We ran r2SCAN meta-GGA on Cl substituting for Si at the (114)[1-10] symmetric tilt grain boundary in C11b WSi2 (one solute atom per 0.82 nm²) (remark: not checked against measurements) and found that its segregation energy from a substitutional site in bulk WSi2 (negative if bound) (most stable site) is -2.09 eV.